{"compound": "Si3As4", "space_group": "P-43m", "method": "DFT-LDA", "length of lattice vector a [angstrom]": 5.254}
{"compound": "NbV2C3", "space_group": "Immm", "method": "PET-MAD-S 1.6 (machine-learned potential)", "S-wave velocity of the polycrystalline material [km s⁻¹]": 4.717, "Debye characteristic temperature from elastic data [K]": 728.1}
{"compound": "Ga2Al2AsP3", "space_group": "Pm", "method": "GFN1-xTB (tight binding)", "enthalpy of mixing ΔH_mix from the Pmc21 end members GaAlAs2 and GaAlP2 [meV atom⁻¹]": -18.87}
{"compound": "PtPdSi2", "space_group": "Pmn21", "system": "(010) face, d_slab = 5.6 Å", "method": "GGA-PBEsol", "calculated band-gap energy [eV]": 0.00}
{"compound": "ZrTaSnS6", "space_group": "Cm", "system": "2D sheet, 1L", "method": "PBE+D3(BJ)", "cleavage energy Ecl [J/m^2]": 0.41}
{"compound": "W2MoSi6", "space_group": "C222", "method": "MACE-MPA-0+D3(BJ) (machine-learned potential)", "remark": "without LO-TO splitting", "top zone-centre optical mode [cm^-1]": 453}
{"compound": "Co3Ni2Si10", "space_group": "R-3m", "system": "Au_Ni, 25% Au-doped", "method": "r²SCAN", "density of electronic states g(E) within roughly 0.4 eV on either side of the Fermi level [states/eV per atom]": 0.235}
{"compound": "Sn2SSe", "space_group": "Amm2", "system": "2D sheet, layer count 2", "method": "rev-vdW-DF2", "calculated band-gap energy [eV]": 0.76}
{"compound": "HfSnGeSiO8", "space_group": "Pmmm", "method": "GGA-PBEsol", "calculated density [g/cm3]": 6.850, "mean NN distance [angstrom]": 1.924, "length of lattice vector a [angstrom]": 2.998, "length of lattice vector b [angstrom]": 6.490, "length of lattice vector c [angstrom]": 6.551, "mean separation ⟨d⟩ between germanium and its 6 closest neighbors [angstrom]": 1.955}
{"compound": "L12 Fe3Ni", "space_group": "Pm-3m", "system": "(111) face, d_slab = 6.0 Å", "method": "GGA-PBEsol", "surface energy [J/m^2]": 2.58}
{"compound": "SnGe2Si3C6", "space_group": "P-62m", "method": "r2SCAN+rVV10", "electron effective mass [m_0]": 0.43}
{"compound": "sodium iodide", "space_group": "Fm-3m", "system": "(001) face, d_slab = 12.8 Å", "experiment": "bulk NaI (Fm-3m): band gap = 5.8 eV", "method": "r²SCAN", "calculated minimum direct band gap [eV]": 4.561}
{"compound": "CrSiTeS2", "system": "2D sheet", "method": "GGA-PBE", "remark": "not the ground state", "electron affinity (EA) [eV]": 4.53}
{"compound": "Ga6PAs5", "space_group": "Cm", "system": "(010) face, d_slab = 6.1 Å", "method": "DFT-LDA", "remark": "doubtful: it includes the strain energy of another functional's geometry", "surface energy [J/m^2]": 0.85}
{"compound": "Ni4AuCuSn2", "space_group": "R-3m", "system": "Cd_Sn, sublattice concentration 1/8", "method": "r2SCAN+SOC", "remark": "doubtful: it includes the strain energy of another functional's geometry", "substitution energy E_sub [eV]": 0.52}
{"compound": "bismuth selenide chloride", "space_group": "Pnma", "system": "(001) face, d_slab = 11.7 Å", "method": "HSE06@PBE", "calculated band-gap energy [eV]": 2.35}